Computed values

## clean Rh(111), surface Rh atom (bonded to 9 Rh, and to C of the adsorbate; 0.1 Å above the adsorbate-free surface's top heavy atom; one of 5 alike) beside the adsorbed product of the step W(CO)5* → W(CO)4* + CO* (earlier: W(CO)6 dissociates at its bond to CO), at a coverage of 1.01/nm²
RPBE ΔSCF on r2SCAN+rVV10 geometries results
remark: its lab check passed, but had no case like this; the product may have lower forms
core-level Rh 3d5/2 binding energy (from the Fermi level, calibrated to one measured line): 306.91 eV
core-level Rh 3d5/2 binding-energy shift (relative to the substrate's own line): -0.31 eV